Simulation summary

Formula; Space group; System; Theory; Result
MgLaSi₂; I4₁/amd, no. 141; -; HSE06; density of states within about 0.4 eV of the Fermi level 0.193 states/eV per atom
CaTi₂N₃; Immm, no. 71; (010) slab, 8.3 Å film; mBEEF; density of states within about 0.2 eV of the Fermi level 0.352 states/eV per atom
Zr3Nb2CN4; Cm; Hf substituting for Nb (next to 3 C and 3 N), 1 in 6; LDA; density of states within about 0.4 eV of the Fermi level 0.348 states/eV per atom
ordered Cd₀.₂₅Zn₀.₇₅S₀.₅Se₀.₅; Cm, no. 8; -; r2SCAN+D4; mean electron effective mass 0.15 m_e